## rock-salt ThP(100) grown on rhombohedral InF3(11-20)
r2SCAN+rVV10 results
closest atomic contact across the interface: 2.10 Å
interfacial dipole: -2.94 eV

## cubic CdTe(100) grown on tetragonal HgCdTe2(001) [zincblende (100)]
r2SCAN+rVV10 results
work of separation per unit interface area: 1.40 J m-2
minimum atom–atom separation across the interface: 2.82 Å
interfacial dipole: 0.06 eV

## R-3m Bi(01-12) on Cmc21 Si2N2O(010)
r2SCAN+rVV10 results
closest atomic contact across the interface: 2.81 Å
interfacial dipole: -1.75 eV

## rock-salt TbAs(100) grown on rhombohedral KHoS2(10-14)
r2SCAN+rVV10 results
remark: this method failed a lab check: work of separation
work of separation per unit area: 1.32 J m-2

## perovskite Ti3AlC(111) grown on orthorhombic CsS(010)
r2SCAN+rVV10 results
closest atomic contact across the interface: 2.39 Å
interfacial dipole: 1.73 eV

## P63/mmc Cr2AlC(0001) on Pna21 LiB3O5(100)
r2SCAN+rVV10 results
closest atomic contact across the interface: 1.97 Å
interfacial dipole: 1.45 eV

## amorphous Hf0.6La0.4O1.8 on monolayer MoTe2
r2SCAN with hybrid band edges results
remark: a learned potential made the glass; this method failed its lab check
electron injection barrier: 2.554 eV
hole injection barrier: 1.907 eV

## Ir(111)/Cu2O(111)
r2SCAN+rVV10 results
vertical distance across the interface: 1.99 Å